La₂Ir₂Sn (Immm); r²SCAN; unscreened plasma energy of free electrons 3.50 eV; least unscreened plasma energy over polarisations 3.03 eV; lowest plasmon 12.22 eV; sunlight absorbed by an opaque piece 47 %; daylight through a 10 nm film 28 %; width of hyperbolic range 0.00 eV
TiW (P2₁/m); r²SCAN; unscreened plasma energy of free electrons 5.23 eV; least unscreened plasma energy over polarisations 4.99 eV; lowest plasmon 10.15 eV; sunlight absorbed by an opaque piece 38 %; daylight through a 10 nm film 23 %; width of hyperbolic range 0.00 eV
BaMgGa₂Al (I4̄m2); r²SCAN; unscreened plasma energy of free electrons 3.99 eV; least unscreened plasma energy over polarisations 3.02 eV; lowest plasmon 11.64 eV; sunlight absorbed by an opaque piece 44 %; daylight through a 10 nm film 21 %; width of hyperbolic range 0.00 eV
LaPdAuAl₂ (P4/nmm); r²SCAN; unscreened plasma energy of free electrons 4.31 eV; least unscreened plasma energy over polarisations 2.69 eV; lowest plasmon 12.96 eV; plasmonic quality −ε1/ε2 at 633 nm 0.41; sunlight absorbed by an opaque piece 37 %; daylight through a 10 nm film 34 %
BaIrSb₂ (Cmcm); r²SCAN+rVV10; unscreened plasma energy of free electrons 3.53 eV; least unscreened plasma energy over polarisations 2.72 eV; lowest plasmon 12.42 eV; sunlight absorbed by an opaque piece 49 %; daylight through a 10 nm film 33 %; width of hyperbolic range 0.00 eV
LaMg₃Ag₂ (P6/mmm); r²SCAN; unscreened plasma energy of free electrons 4.64 eV; least unscreened plasma energy over polarisations 3.95 eV; lowest plasmon 9.17 eV; plasmonic quality −ε1/ε2 at 633 nm 1.0; sunlight absorbed by an opaque piece 32 %; daylight through a 10 nm film 37 %
Pd₂Cu (I4/mmm); r²SCAN; unscreened plasma energy of free electrons 6.35 eV; least unscreened plasma energy over polarisations 5.85 eV; plasmonic quality −ε1/ε2 at 633 nm 0.70; sunlight absorbed by an opaque piece 30 %; daylight through a 10 nm film 27 %; width of hyperbolic range 0.00 eV
Mg₅Sn₂ (Cmcm); r²SCAN; unscreened plasma energy of free electrons 4.26 eV; least unscreened plasma energy over polarisations 2.57 eV; lowest plasmon 12.28 eV; plasmonic quality −ε1/ε2 at 633 nm 0.00; sunlight absorbed by an opaque piece 37 %; daylight through a 10 nm film 12 %
LiCaPb (P6̄m2); r²SCAN; unscreened plasma energy of free electrons 2.59 eV; lowest plasmon 11.32 eV; sunlight absorbed by an opaque piece 54 %; daylight through a 10 nm film 25 %; width of hyperbolic range 0.00 eV; mean interband ε2 from 800 to 2500 nm 13
GdFe₂B₂ (I4/mmm); r²SCAN; unscreened plasma energy of free electrons 3.46 eV; least unscreened plasma energy over polarisations 3.31 eV; lowest plasmon 14.24 eV; sunlight absorbed by an opaque piece 47 %; daylight through a 10 nm film 28 %; width of hyperbolic range 0.00 eV
MgHf3Ru2 (P4/mmm); r²SCAN; unscreened plasma energy of free electrons 2.51 eV; lowest plasmon 13.03 eV; plasmonic quality −ε1/ε2 at 633 nm 0.02; sunlight absorbed by an opaque piece 44 %; daylight through a 10 nm film 20 %; width of hyperbolic range 0.00 eV
Sr₃Pd₄In₄ (I4̄3m); r²SCAN; unscreened plasma energy of free electrons 2.78 eV; lowest plasmon 9.41 eV; plasmonic quality −ε1/ε2 at 633 nm 0.73; sunlight absorbed by an opaque piece 36 %; daylight through a 10 nm film 41 %; mean interband ε2 from 800 to 2500 nm 52
MgTaPt₂ (Pmm2); r²SCAN; unscreened plasma energy of free electrons 5.45 eV; least unscreened plasma energy over polarisations 4.89 eV; lowest plasmon 14.56 eV; plasmonic quality −ε1/ε2 at 633 nm 0.23; sunlight absorbed by an opaque piece 40 %; daylight through a 10 nm film 28 %
Sr₂Au₄Ga₃Al (P4̄m2); r²SCAN; unscreened plasma energy of free electrons 5.07 eV; least unscreened plasma energy over polarisations 3.63 eV; lowest plasmon 11.80 eV; plasmonic quality −ε1/ε2 at 633 nm 0.43; sunlight absorbed by an opaque piece 31 %; daylight through a 10 nm film 24 %
Ti₄C₃P (R3̄m); r²SCAN; unscreened plasma energy of free electrons 3.81 eV; least unscreened plasma energy over polarisations 1.03 eV; lowest plasmon 22.04 eV; sunlight absorbed by an opaque piece 48 %; daylight through a 10 nm film 25 %; width of hyperbolic range 0.38 eV
La₂Cu₄InGa₃ (P4̄m2); r²SCAN; unscreened plasma energy of free electrons 4.81 eV; least unscreened plasma energy over polarisations 4.07 eV; lowest plasmon 12.92 eV; plasmonic quality −ε1/ε2 at 633 nm 0.29; sunlight absorbed by an opaque piece 38 %; daylight through a 10 nm film 33 %
Sc₂MgZrRh₄ (R3̄m); r²SCAN; unscreened plasma energy of free electrons 3.92 eV; least unscreened plasma energy over polarisations 3.76 eV; lowest plasmon 11.98 eV; plasmonic quality −ε1/ε2 at 633 nm 0.35; sunlight absorbed by an opaque piece 43 %; daylight through a 10 nm film 41 %
NbBi₂ (C2/m); r²SCAN+rVV10; unscreened plasma energy of free electrons 1.63 eV; least unscreened plasma energy over polarisations 1.41 eV; lowest plasmon 17.18 eV; sunlight absorbed by an opaque piece 46 %; daylight through a 10 nm film 15 %; width of hyperbolic range 0.00 eV
LaSc (P4/mmm); r²SCAN; unscreened plasma energy of free electrons 4.33 eV; least unscreened plasma energy over polarisations 3.98 eV; lowest plasmon 11.24 eV; plasmonic quality −ε1/ε2 at 633 nm 0.38; sunlight absorbed by an opaque piece 37 %; daylight through a 10 nm film 26 %
SrIrIn₄ (Cmcm); r²SCAN; unscreened plasma energy of free electrons 4.33 eV; least unscreened plasma energy over polarisations 3.67 eV; lowest plasmon 11.81 eV; plasmonic quality −ε1/ε2 at 633 nm 0.41; sunlight absorbed by an opaque piece 34 %; daylight through a 10 nm film 25 %
BaAg₂Al₂ (P4/nmm); r²SCAN; unscreened plasma energy of free electrons 4.40 eV; least unscreened plasma energy over polarisations 3.61 eV; lowest plasmon 9.16 eV; plasmonic quality −ε1/ε2 at 633 nm 0.94; sunlight absorbed by an opaque piece 32 %; daylight through a 10 nm film 34 %
Co₂FeSi (Fm3̄m); r²SCAN; unscreened plasma energy of free electrons 6.31 eV; lowest plasmon 1.31 eV; width of clear window above plasmon 0.08 eV; sunlight absorbed by an opaque piece 42 %; daylight through a 10 nm film 12 %; mean interband ε2 from 800 to 2500 nm 0.78
Mg3NiIn (Pmma); r²SCAN; unscreened plasma energy of free electrons 5.24 eV; least unscreened plasma energy over polarisations 4.39 eV; lowest plasmon 11.78 eV; plasmonic quality −ε1/ε2 at 633 nm 0.52; sunlight absorbed by an opaque piece 26 %; daylight through a 10 nm film 16 %
IrPd3B2 (C2/m); r²SCAN; unscreened plasma energy of free electrons 4.07 eV; least unscreened plasma energy over polarisations 3.56 eV; plasmonic quality −ε1/ε2 at 633 nm 0.05; sunlight absorbed by an opaque piece 42 %; daylight through a 10 nm film 26 %; width of hyperbolic range 0.00 eV
BaLaRh (R3̄m); r²SCAN+rVV10; unscreened plasma energy of free electrons 2.30 eV; least unscreened plasma energy over polarisations 2.11 eV; lowest plasmon 9.33 eV; sunlight absorbed by an opaque piece 50 %; daylight through a 10 nm film 33 %; width of hyperbolic range 0.00 eV
BaCu₄S₄ (I4/m); r²SCAN; unscreened plasma energy of free electrons 2.42 eV; least unscreened plasma energy over polarisations 1.92 eV; lowest plasmon 1.73 eV; width of clear window above plasmon 0.00 eV; sunlight absorbed by an opaque piece 67 %; daylight through a 10 nm film 83 %
Mg₂Ag₅Sn₂ (Amm2); r²SCAN; unscreened plasma energy of free electrons 5.59 eV; least unscreened plasma energy over polarisations 5.41 eV; lowest plasmon 10.18 eV; plasmonic quality −ε1/ε2 at 633 nm 0.73; sunlight absorbed by an opaque piece 28 %; daylight through a 10 nm film 18 %
Ir₅PtAl₆ (Cmmm); r²SCAN; unscreened plasma energy of free electrons 5.60 eV; least unscreened plasma energy over polarisations 4.30 eV; lowest plasmon 20.91 eV; plasmonic quality −ε1/ε2 at 633 nm 0.17; sunlight absorbed by an opaque piece 43 %; daylight through a 10 nm film 40 %
PdAuTe₄ (P2/m); r²SCAN+rVV10; unscreened plasma energy of free electrons 4.85 eV; least unscreened plasma energy over polarisations 4.43 eV; lowest plasmon 17.32 eV; plasmonic quality −ε1/ε2 at 633 nm 0.72; sunlight absorbed by an opaque piece 30 %; daylight through a 10 nm film 20 %
La₃ScO (Pm3̄m); r²SCAN+rVV10; unscreened plasma energy of free electrons 4.27 eV; lowest plasmon 7.85 eV; plasmonic quality −ε1/ε2 at 633 nm 0.71; sunlight absorbed by an opaque piece 32 %; daylight through a 10 nm film 25 %; mean interband ε2 from 800 to 2500 nm 39
La₂PdCu₂ (C2/m); r²SCAN; unscreened plasma energy of free electrons 2.88 eV; least unscreened plasma energy over polarisations 2.47 eV; lowest plasmon 10.68 eV; plasmonic quality −ε1/ε2 at 633 nm 0.56; sunlight absorbed by an opaque piece 40 %; daylight through a 10 nm film 39 %
Y2IrAl (P21/m); r²SCAN; unscreened plasma energy of free electrons 3.11 eV; least unscreened plasma energy over polarisations 2.49 eV; lowest plasmon 13.99 eV; plasmonic quality −ε1/ε2 at 633 nm 0.56; sunlight absorbed by an opaque piece 41 %; daylight through a 10 nm film 37 %